Crystal	Symmetry	System	Theory	Result
orthorhombic Be<sub>15</sub>SiB<sub>2</sub>C<sub>6</sub>	Pmmn	-	HSE06	calculated min. direct gap 0.74 eV
monoclinic Zn<sub>2</sub>SbAs<sub>3</sub>	P2<sub>1</sub>/c	treated as non-magnetic	r2SCAN+rVV10	calculated min. direct gap 0.40 eV
orthorhombic HfZnF<sub>6</sub>	Pmn2<sub>1</sub>	treated as non-magnetic	r²SCAN	calculated min. direct gap 6.24 eV
Y2In3N5	P2/m	-	r²SCAN	calculated min. direct gap 0.37 eV
monoclinic TiLi<sub>3</sub>RbS<sub>4</sub>	P2<sub>1</sub>/m	-	HSEsol	calculated min. direct gap 3.54 eV; calculated band gap including spin-orbit coupling 3.49 eV; D<sub>calc</sub> 2.18 g cm⁻³; ΔE vs. competing phases 35 meV atom⁻¹
trigonal NiZn<sub>2</sub>O<sub>3</sub>	P-3m1	-	r2SCAN+U	calculated min. direct gap 2.02 eV
NiCoGeO4	Imma	-	r2SCAN+U	calculated min. direct gap 2.44 eV
Cu3O2(BO3)	P21/c	-	HSE06	calculated min. direct gap 1.80 eV
monoclinic Be<sub>2</sub>ZnNa<sub>2</sub>O<sub>4</sub>	Cm	-	HSE06	calculated min. direct gap 3.11 eV
MgSc3GeN5	P-1	-	r²SCAN	calculated min. direct gap 1.42 eV
triclinic Al<sub>2</sub>Cu<sub>2</sub>O<sub>5</sub>	P-1	-	r²SCAN	calculated min. direct gap 0.70 eV
tetragonal GaSc<sub>2</sub>Ba<sub>3</sub>LiAs<sub>2</sub>O<sub>5</sub>	I-4m2	-	r2SCANh	calculated min. direct gap 1.62 eV; D<sub>calc</sub> 5.39 g cm⁻³; ΔE vs. competing phases -2 meV atom⁻¹
monoclinic YLaTeO<sub>6</sub>	P2/c	-	r2SCAN+rVV10	calculated min. direct gap 3.29 eV
orthorhombic UMn<sub>2</sub>CdO<sub>6</sub>	Ibca	-	r2SCAN+U	calculated min. direct gap 0.86 eV
FeMoO3	C2/m, no. 12	-	HSE06	calculated min. direct gap 1.26 eV; D<sub>calc</sub> 5.86 g cm⁻³; ΔE vs. competing phases 50 meV atom⁻¹
rhombohedral BiAsTeSe<sub>2</sub>	R3m	-	HSE06	calculated min. direct gap 0.69 eV
orthorhombic B<sub>14</sub>Se<sub>5</sub>	Cmcm	-	HSE06	calculated min. direct gap 3.05 eV; calculated band gap including spin-orbit coupling 2.86 eV
monoclinic Ga<sub>4</sub>Si<sub>5</sub>O<sub>15</sub>	C2	treated as non-magnetic	r²SCAN	calculated min. direct gap 3.23 eV
triclinic GaNiO<sub>3</sub>	P-1	-	r2SCAN+U	calculated min. direct gap 0.60 eV
tetragonal VSr<sub>3</sub>O<sub>5</sub>	I4/mcm	-	HSE06	calculated min. direct gap 1.45 eV; D<sub>calc</sub> 5.16 g cm⁻³
rhombohedral SnTh<sub>2</sub>NiF<sub>4</sub>	R3m	-	HSE06	calculated min. direct gap 0.71 eV; D<sub>calc</sub> 9.36 g cm⁻³; ΔE vs. competing phases 206 meV atom⁻¹
monoclinic AlFeO<sub>3</sub>	C2/m	-	r2SCAN+U	calculated min. direct gap 3.04 eV
cubic TaAu<sub>3</sub>Se<sub>4</sub>	P-43m	-	HSE06	calculated min. direct gap 1.76 eV; calculated band gap including spin-orbit coupling 1.29 eV
tetragonal ScCsO<sub>2</sub>	I-42d	-	HSE06	calculated min. direct gap 5.24 eV